[r2SCAN+rVV10] AgIn3P2Te2 (P-4m2): lattice contribution to the thermal conductivity along a at 300 K (Boltzmann transport, r2SCAN functional) = 2.53 W/m-K, r2SCAN lattice thermal conductivity κL in the b direction at 300 K from the phonon Boltzmann equation = 2.53 W/m-K, c-axis lattice thermal conductivity at 300 K from the Boltzmann transport equation with r2SCAN = 1.04 W/m-K, phonon MFP at 50% of cumulative κL at 300 K from the Boltzmann transport equation with r2SCAN = 14.9 nm, r2SCAN-BTE orientationally averaged lattice thermal conductivity at 300 K in the isotopically pure limit = 2.04 W/m-K, proportion of heat-carrying phonon scattering due to four-phonon interactions in an r2SCAN BTE calculation at 300 K = 31.1 %
[r²SCAN] Au4SnO4 (P42/n): r2SCAN-BTE phonon thermal conductivity at 300 K, maximised over all directions = 0.99 W/m-K
[HSE] Cu3Nb2O8 (P-1): atomic volume = 11.6 A^3/atom
[r2SCAN+rVV10, from the optical spectrum] La4Te3 (I-43d): plasma frequency ωp of the free electrons = 1.18 eV
[Meep, on r2SCAN] LaCu3 (Pnma): 365 nm extinction ratio as a wire-grid polarizer = 25.8 dB, wire grid polarizer transmission (365 nm) = 66 %
[r²SCAN] CaY2Te4 (P2/m): lattice contribution to the thermal conductivity along a at 300 K (Boltzmann transport, r2SCAN functional) = 3.43 W/m-K, r2SCAN lattice thermal conductivity κL in the b direction at 300 K from the phonon Boltzmann equation = 4.18 W/m-K, c-axis lattice thermal conductivity at 300 K from the Boltzmann transport equation with r2SCAN = 2.44 W/m-K, phonon MFP at 50% of cumulative κL at 300 K from the Boltzmann transport equation with r2SCAN = 25.0 nm, r2SCAN-BTE orientationally averaged lattice thermal conductivity at 300 K in the isotopically pure limit = 3.29 W/m-K, proportion of heat-carrying phonon scattering due to four-phonon interactions in an r2SCAN BTE calculation at 300 K = 7.3 %
[r2SCAN0] Ca3CdO4 (Cmmm) (remark: without LO-TO splitting): highest phonon wavenumber at q = 0 (without LO–TO splitting) = 501 1/cm
[r2SCAN+U] scheelite-type europium(II) molybdate: bulk modulus B0 = 76 GPa
[r²SCAN] CaLaGe2 (Amm2): magnetic moment = 0.00 μB/atom
[r2SCAN+U] Li4Mn2Ti3V3O16 (P1): frequency of the lowest-lying optical mode = 67 1/cm
[the Boltzmann equation for a metal (on r2SCAN's electron-phonon coupling, with PBEsol's spin-orbit correction)] Ti7TaN8 (Fm-3m): electron mean free path λ at 300 K (r2SCAN, with any SOC correction) = 2.9 nm, phonon-limited electrical resistivity at 300 K = 21.50 μΩ cm, line resistivity at 8 nm linewidth and 300 K (square cross-section, r2SCAN with any spin-orbit coupling correction) = 26.0 μΩ cm, Drude relaxation time at 300 K (r2SCAN, with any spin-orbit correction) = 3.8 fs, r2SCAN electrical resistivity anisotropy ratio (max/min, including any SOC correction) = 1.00, electrical resistivity due to phonon scattering at 300 K in the direction of highest conductivity (r²SCAN plus any spin-orbit coupling correction) = 21.50 μΩ cm
[BSE on r2SCAN] potassium trifluoromethoxide (P21/c): C K-edge XLD = 24.50 Mb, E_CBM − E_peak for the first C K-edge XANES peak (BSE) = 4.9 eV
[r2SCAN, quasi-harmonic to first order] Co2TiSi (Fm-3m): r²SCAN orientation-averaged coefficient of linear thermal expansion at 300 K = 8.0 ppm/°C, mean αL (r²SCAN, 300–1000 K) = 8.7 ppm/°C, Grüneisen γ (300 K, r²SCAN) = 1.62, r2SCAN thermal pressure coefficient at 300 K = 5.09 MPa/K
[r²SCAN] (013)-oriented NbPt2 surface (Immm): work function Φ = 4.80 eV
[r²SCAN] SrZr3N4 (R-3m), (01-18) surface: work function Φ = 1.78 eV
[r²SCAN] BaCoO2 (P3121): enthalpy of formation = -2.00 eV per atom
[Ziman's formula (on r2SCAN's electron-phonon coupling, with PBEsol's spin-orbit correction)] Th3C2Cl (P63/mmc): (1/ρ)(dρ/dT) of the phonon-limited resistivity at 300 K in r2SCAN with any SOC correction = 0.385 % per K
[r²SCAN] Cd2FeSbO6 (R3): bulk modulus B0 = 157 GPa
[r²SCAN] HfTi2O (Cmmm): electron-phonon resistivity at 300 K = 22.9 μΩ cm
[r²SCAN] perovskite gadolinium scandate: calculated density = 6.65 g/cm^3, formation energy with respect to competing phases = -6 meV per atom, cohesive energy of the solid = 7.10 eV per atom; vs lab value: density = 6.638 g/cm³ (perovskite, from unit-cell volume)
[r2SCAN+rVV10] (111)-oriented ZrW7 surface (P4/mmm): surface energy σ = 3.85 J/m²
[r²SCAN] (100)-oriented MgIn5O8 surface (F-43m): work function Φ = 3.60 eV
[r2SCAN+rVV10] (103)-oriented HgGa2GeAs4 surface (I-42m): surface energy σ = 0.75 J/m²
[r2SCAN, Reuss's bound at 300 K] MgZn3Se4 (I-42m): bulk modulus (Reuss bound) at 300 K calculated with r²SCAN = 59.0 GPa
[r²SCAN] Th6Mn23 (Fm-3m): magnetic moment = 1.02 μB/atom
[r2SCAN+U] CaNiP2O7 (P-1): magnetic moment = 0.00 μB/atom
[r²SCAN] (001)-oriented CaCu10Zn2 surface (Fmmm): surface energy σ = 1.46 J/m²
[r2SCAN+rVV10] Nd4ZnTe3 (Pm-3m): shear elastic modulus = 32 GPa, elastic modulus = 82 GPa
[a learned potential, harmonic, on a structure that the potential relaxed and DFT didn't] TiIrGe (Pnma), element: Ir: lowest zone-center optical phonon frequency (MLIP, imaginary shown as negative) = 76 1/cm, ω_max(Γ) (MLIP, no LO-TO splitting) = 304 1/cm, lowest cell-doubling zone-boundary phonon frequency (MLIP, imaginary modes shown as negative) = 54 1/cm, frequency of the most unstable phonon mode with a machine-learned interatomic potential (negative, or 0 if all modes are stable) = 0 1/cm, MLIP maximum phonon frequency = 307 1/cm, average vibrational frequency calculated with a machine-learned force field = 182 1/cm
[r2SCAN, from the Fermi surface] Y2Zn3 (Cmcm): average plasma frequency ωp = 3.93 eV
[r²SCAN] La7Ta3W4O30 (P-1), (001) surface: surface energy σ = 0.53 J/m²
[G0W0 from r2SCAN] Bi3O5 (C2/m): G0W0/r2SCAN relative band narrowing at EF = -14 %, width of the occupied bands in r²SCAN-based single-shot GW = 6.51 eV, G0W0 quasiparticle weight at the Fermi level (r2SCAN starting point) = 0.635